First-principles data

Formula, Symmetry, System, Method, Remark, Computed band gap Eg [eV]
cubic TiAgCu4, F-43m, -, vdW-DF, -, 0.00
cubic NaBaAlH6, F-43m, -, DD-r2SCANH, -, 4.97
tetragonal Fe4Co5, I4/mmm, -, HISS, doubtful: the cell isn't fully relaxed, 0.00
InGa6As5Sb2, Imm2, +1% biaxial strain in the (001) plane, PBEsol, -, 0.00
monoclinic MgHg2S3, Cc, [010] axis strained uniaxially by +3.6%, r²SCAN, -, 0.93
TiNb2Si2, P4/mbm, -, r²SCAN, -, 0.00
Al2InGaPSb3, Amm2, -, rev-vdW-DF2, -, 0.00
trigonal MgHg2Zn5Se8, P3m1, keeping the MgHg2Zn5S8 lattice, HSE06, -, 1.43
monoclinic Ba2PbSnSe3S, Pm, -, HSE06, -, 1.82
monoclinic AgNCO, P21/m, -, HSE06+D3, -, 4.48
cubic ScPdAs, F-43m, -, HSE06, -, 0.78
tetragonal La5Ag, P4/mmm, "(110) in-plane biaxial strain of +3%, no out-of-plane cell relaxation", LDA, -, 0.00
tetragonal Hf2MoNi, P4/mmm, -, HSE06, -, 0.00
CsGaSe2-mC16, C2/c, keeping the CsAlSe2 lattice, GW (G0W0 from HSE06), -, 4.44
As3AlN3P, P3m1, -, HSE06, -, 0.00
orthorhombic BeCd3Se2Te2, Cmm2, -, HSE06, -, 1.76